Compound; Symmetry; Case; Functional; Remark; Result
Ca3YPt4; I4/mmm; -0.75% uniaxial strain along [001]; AM05; -; density of states within about 0.2 eV of the Fermi energy 0.313 states/eV per atom
Ta4Rh; I4/m, no. 87; ε_biax = +3% in the (001) plane; r2SCAN; -; "density of states within about 0.2 eV of the Fermi energy 0.840 states/eV per atom; energy relative to the unstrained structure 26.25 meV atom⁻¹; average in-plane normal stress (+ tensile, − compressive) 6.856 GPa"
Cd2RhAl3; R-3m, no. 166; at a pressure of 10 GPa; HSEsol; -; density of states within about 0.2 eV of the Fermi energy 0.219 states/eV per atom
Fe2CrCSn; P4/mmm, no. 123; +2% biaxial (001) strain at constant perpendicular cell length; HSE06; -; "density of states within about 0.2 eV of the Fermi energy 0.272 states/eV per atom; degree of spin polarisation around EF 9.84 %; maximum local spin moment 2.431 Bohr magnetons"
Mn3Fe3PtCo; P4mm, no. 99; ε_biax = +1.5% in the (001) plane; BEEF-vdW; doubtful; "density of states within about 0.2 eV of the Fermi energy 1.168 states/eV per atom; degree of spin polarisation around EF 1.39 %; maximum local spin moment 2.178 Bohr magnetons"
CoTe5; Cmmm, no. 65; -; r2SCAN; doubtful; density of states within about 0.2 eV of the Fermi energy 0.361 states/eV per atom
UIrSb; F-43m, no. 216; -; r2SCAN; -; "density of states within about 0.2 eV of the Fermi energy 2.182 states/eV per atom; Fermi velocity averaged over the Fermi surface 0.607 10⁵ m/s; degree of spin polarisation around EF 99.86 %; Voigt–Reuss–Hill shear modulus 41.14 GPa; Young's modulus (Voigt–Reuss–Hill average) 111.8 GPa; c11 207.6 GPa"
A15 V3Co; -; -; TASK; -; density of states within about 0.2 eV of the Fermi energy 0.591 states/eV per atom
Pd5Si3; Cmmm; -; r2SCAN; -; density of states within about 0.2 eV of the Fermi energy 0.372 states/eV per atom
TaMo2Si2C5; P3m1, no. 156; -; revTPSS; -; density of states within about 0.2 eV of the Fermi energy 0.461 states/eV per atom
La3RhCd3Sn2; P-62m, no. 189; -; mBEEF; -; density of states within about 0.2 eV of the Fermi energy 0.455 states/eV per atom
In3AsSb2; Cm, no. 8; -; r2SCAN; -; density of states within about 0.2 eV of the Fermi energy 0.381 states/eV per atom